crystal & case & theory & remark & result \\
\hline
adsorbed CHCHCCHCHCHCCO on Rh(100) & - & optB88-vdW//rev-vdW-DF2 & the same calculation in rev-vdW-DF2 missed its lab check & formation energy relative to CH$_4$(g), H$_2$O(g) and H$_2$(g) 7.10 eV \\
bare TiN(100) surface & band of the Mo-Cl stretch of Cl bonded to Mo and Ti (mixed with the motion of the slab's own bonds; 2 modes per cell) at the reacting site after the step MoO2Cl2 → MoO2Cl* + Cl*, cell area 1.2 nm² & r²SCAN+rVV10 & the product may have lower forms & average length of the bonds undergoing the stretching vibration 2.401 Å; k$_∥$ (Cartesian, interatomic, along the bond) 8.4 eV/Å² \\
tungsten diselenide (WSe$_2$) & primary knock-on selenium atom, 2H phase, W coordination 3, 150 atoms, 0 K, r2SCAN+rVV10 a and c, Miller-Bravais recoil direction [-1 0.04 0.96 0.42], 4° from the nearest bond, impact parameter 0.2 Å relative to the W atom 2.5 Å ahead, one trajectory, recoil energy 35.7 eV & r²SCAN molecular dynamics & - & excess potential energy over the defect-free crystal at t = 60.85 fs 12.16 eV; excess potential energy over the defect-free crystal at t = 94.2 fs 22.04 eV; excess potential energy over the defect-free crystal at t = 138.57 fs 26.77 eV; excess potential energy over the defect-free crystal at t = 208.58 fs 25.55 eV; excess potential energy over the defect-free crystal at t = 309.62 fs 22.41 eV; excess potential energy over the defect-free crystal at t = 465.83 fs 21.49 eV \\
the reaction Ru(C6H6)* → Ru(cyclo[CCHCHCHCHCH])* + H* on Ru(10-15) & - & harmonic transition-state theory on optB88-vdW//rev-vdW-DF2 & the same calculation in rev-vdW-DF2 missed its lab check on barriers; an adsorbate's ring lies on the surface, and has nearly left its metal; the barrier may be too low, as DFT didn't follow the whole path & log10 k$_b$ (s⁻¹ per site, unit coverages) at 300 °C 5.3 \\
S-covered Mo(211) at a coverage of 1.0 S atoms/nm², starting from the clean surface & reaction S(g) → S(surface), 0.97 nm² surface cell & r²SCAN+rVV10 & this method missed its lab check; r2SCAN+rVV10's magnetism here may be an artefact & mean energy change of the reaction on going from zero to this coverage -6.15 eV \\
In-Zn-O in the amorphous phase (In:Zn at. ratio 1:5) & O atom (bonded to 4 Zn; 3.30 Å from the defect) at an O vacancy with one H 3.5 Å away (charge -1; as H on metal; the missing O was bonded to 1 In and 3 Zn; the metals nearest to the vacant site are In at 1.6 Å, Zn at 1.9 Å, Zn at 2.6 Å, Zn at 2.6 Å and Zn at 3.0 Å) & HSE06 on r²SCAN geometries & such values missed their lab check; a learned potential made the glass; metals trap two of the electrons, and in HSE06 such forms are almost never as stable as charge +1; includes a lasting rearrangement of the glass & ¹⁷O NMR quadrupolar coupling parameter C_Q 2.97 MHz \\
shorted metal-ferroelectric-metal structure of Pca2_1 Hf$_{0.5}$Zr$_{0.5}$O$_2$(001) with W(110) as top and bottom electrodes & 8 cation planes thick, ordered alloy, bcc W strained to fit the film, single domain, polarization counted from cubic fluorite, with Ga in place of all the outermost cations and 1/2 O removed for each outermost cation at its top interface, polarized away from the top interface & LDA on r²SCAN+rVV10 geometries & not checked against measurements; an interface reacted & out-of-plane electric field E$_z$ inside the film (negative if antiparallel to P) -4.7 MV/cm \\
In in place of one Al atom in the top plane of the Al-terminated NiAl(100) surface & - & rev-vdW-DF2 & this method missed its lab check on pure metals; run without spin, though it may be magnetic & impurity segregation energy, E(this site) − E(same site type 5.7 Å deep) -1.52 eV \\